First-principles data

With r²SCAN+rVV10, we obtain for SnO2(110) [P42/mnm] deposited on SiC2N4(110) [Pn-3m] a work of separation of 0.208 J/m2, a minimum distance across the interface d_min of 2.10 Å and a dipole potential step across the interface of 2.65 eV. Calculations on Ia-3 Dy2O3(110) on Ia-3 Lu2O3(110) with r²SCAN+rVV10 yield a work of separation of 3.43 J/m2, a minimum distance across the interface d_min of 2.18 Å and a dipole potential step across the interface of -0.601 eV. With r²SCAN+rVV10, we obtain for Pm-3m TmTl(110) on Im-3m Ta(110) a work of separation of 3.01 J/m2, a minimum distance across the interface d_min of 2.97 Å and a ΔΦ (TmTl relative to Ta) of -1.11 eV. Calculations on R-3 MgPSe3(0001) on I-42d CuInSe2(101) with r²SCAN+rVV10 yield a work of separation of 0.179 J/m2, a minimum distance across the interface d_min of 3.39 Å and a dipole potential step across the interface of -0.0381 eV. Calculations on Pt2Si(101) [I4/mmm] deposited on HfS2(0001) [P-3m1] with r²SCAN+rVV10 (remark: this method failed a lab check: work of separation) yield a work of separation of 0.592 J/m2. With r²SCAN+rVV10, we obtain for P-3m1 Hf2N2S(0001) on Pn-3m Cu2O(111) a work of separation of 1.47 J/m2, a minimum distance across the interface d_min of 1.95 Å and a dipole potential step across the interface of 0.0692 eV. Calculations on Rb2PtCl6(111) [Fm-3m] deposited on CaF2(111) [Fm-3m] with r²SCAN+rVV10 yield a work of separation of 0.327 J/m2, a minimum distance across the interface d_min of 2.68 Å and a dipole potential step across the interface of -0.379 eV. With r²SCAN+rVV10, we obtain for Fe2B(101) [I4/mcm] deposited on La(0001) [P63/mmc] a work of separation of 2.94 J/m2, a minimum distance across the interface d_min of 2.56 Å and a ΔΦ (Fe2B relative to La) of 0.859 eV. With r²SCAN+rVV10, we obtain for AgYTe2(100) [P-421m] deposited on TiO2(100) [P42/mnm], coincidence cell 2 a work of separation of 0.682 J/m2, a minimum distance across the interface d_min of 2.17 Å and a dipole potential step across the interface of 0.330 eV. Calculations on PbZrO3(001) [Pbam] deposited on ZrOS(100) [P213] with r²SCAN+rVV10 yield a work of separation of 2.39 J/m2, a minimum distance across the interface d_min of 2.10 Å and a dipole potential step across the interface of -0.433 eV. With r²SCAN+rVV10, we obtain for P63/mmc WSe2(0001) on F-43m CdS(110) a work of separation of 0.264 J/m2, a minimum distance across the interface d_min of 3.41 Å and a dipole potential step across the interface of -0.266 eV. Calculations on TlInTe2(110) [I4/mcm] deposited on MoTe2(0001) [P63/mmc] with r²SCAN+rVV10 yield a work of separation of 0.268 J/m2, a minimum distance across the interface d_min of 3.73 Å and a dipole potential step across the interface of -0.108 eV. With r²SCAN+rVV10, we obtain for TbAs(100) [Fm-3m] deposited on BaCu2Se2(100) [Pnma] (remark: this method failed a lab check: work of separation) a work of separation of 1.36 J/m2. With r²SCAN+rVV10, we obtain for PbS(111) [Fm-3m] deposited on MgCl2(0001) [P-3m1] a work of separation of 0.129 J/m2, a minimum distance across the interface d_min of 3.44 Å and a dipole potential step across the interface of 0.192 eV. With r²SCAN+rVV10, we obtain for LaAlO3(110) [Pm-3m] deposited on RbIO3(11-20) [R3m] a work of separation of 0.977 J/m2, a minimum distance across the interface d_min of 1.98 Å and a dipole potential step across the interface of 1.68 eV. Calculations on Im-3m Nb(110) on P63mc BeO(11-20) with r²SCAN+rVV10 (remark: this method failed a lab check: work of separation) yield a work of separation of 1.30 J/m2. Calculations on V2AlC(0001) [P63/mmc] deposited on AlTi4N3(0001) [P63/mmc] with r²SCAN+rVV10 yield a work of separation of 5.69 J/m2, a minimum distance across the interface d_min of 2.88 Å and a ΔΦ (V2AlC relative to AlTi4N3) of -0.0969 eV. With r²SCAN+rVV10, we obtain for MoO2(100) [P21/c] deposited on SrTl(111) [Pm-3m], coincidence cell 2 a work of separation of 1.59 J/m2, a minimum distance across the interface d_min of 2.34 Å and a ΔΦ (MoO2 relative to SrTl) of 1.71 eV. With r²SCAN+rVV10, we obtain for Cu6Sn5(100) [C2/c] deposited on ZrSi(001) [Cmcm] a work of separation of 2.39 J/m2, a minimum distance across the interface d_min of 2.33 Å and a ΔΦ (Cu6Sn5 relative to ZrSi) of 0.869 eV. With r²SCAN+rVV10, we obtain for P-4m2 AlGaAs2(112) [zincblende (110)] on I23 Bi12GeO20(110) a work of separation of 0.766 J/m2, a minimum distance across the interface d_min of 1.74 Å and a dipole potential step across the interface of 0.811 eV. With r²SCAN+rVV10, we obtain for NiGe(101) [Pnma] deposited on TlInSe2(100) [I4/mcm] (remark: this method failed a lab check: work of separation) a work of separation of 0.990 J/m2. Calculations on Ca3V2O8(11-2) [C2/m] deposited on CuInS2(103) [I-42d], coincidence cell 2 with r²SCAN+rVV10 yield a work of separation of 1.15 J/m2, a minimum distance across the interface d_min of 2.18 Å and a dipole potential step across the interface of -1.13 eV. Calculations on Fe3Al(110) [Fm-3m] deposited on CoAl2O4(110) [Fd-3m] with r²SCAN+rVV10 (remark: this method failed a lab check: work of separation) yield a work of separation of 1.77 J/m2. With r²SCAN+rVV10, we obtain for Pt5Se4(001) [P21/c] deposited on TiSe2(0001) [P-3m1] a work of separation of 0.491 J/m2, a minimum distance across the interface d_min of 2.68 Å and a ΔΦ (Pt5Se4 relative to TiSe2) of -0.168 eV. With r²SCAN+rVV10, we obtain for Ga2Te5(121) [I4/m] deposited on InP(100) [F-43m] a work of separation of 0.634 J/m2, a minimum distance across the interface d_min of 2.33 Å and a dipole potential step across the interface of 0.259 eV. With r²SCAN+rVV10, we obtain for Pnma CaSnO3(001) on R3m BaTiO3(11-20) a work of separation of 2.78 J/m2, a minimum distance across the interface d_min of 2.04 Å and a dipole potential step across the interface of 0.434 eV. Calculations on In4Se3(100) [Pnnm] deposited on BiI3(01-12) [R-3] with r²SCAN+rVV10 yield a work of separation of 0.520 J/m2, a minimum distance across the interface d_min of 2.82 Å and a dipole potential step across the interface of -0.756 eV. With r²SCAN+rVV10, we obtain for LaVO4(010) [P21/c] deposited on GaAs(110) [F-43m] a work of separation of 0.841 J/m2, a minimum distance across the interface d_min of 2.00 Å and a dipole potential step across the interface of -1.19 eV. Calculations on Gd3NbO7(100) [Cmcm] deposited on CuGaS2(110) [I-42d], coincidence cell 2 with r²SCAN+rVV10 yield a work of separation of 1.35 J/m2, a minimum distance across the interface d_min of 1.81 Å and a dipole potential step across the interface of -2.88 eV. With r²SCAN+rVV10, we obtain for Tb2O2Te(101) [I4/mmm] deposited on WSe2(0001) [P63/mmc] a work of separation of 0.490 J/m2, a minimum distance across the interface d_min of 3.10 Å and a dipole potential step across the interface of -1.21 eV. Calculations on SrPd5(10-10) [P6/mmm] deposited on VH2(111) [Fm-3m] with r²SCAN+rVV10 yield a work of separation of 2.47 J/m2, a minimum distance across the interface d_min of 1.80 Å and a ΔΦ (SrPd5 relative to VH2) of 0.770 eV. With r²SCAN+rVV10, we obtain for BiVO4(010) [Pbcn] deposited on PrN(100) [Fm-3m] a work of separation of 0.997 J/m2, a minimum distance across the interface d_min of 2.55 Å and a dipole potential step across the interface of 1.42 eV.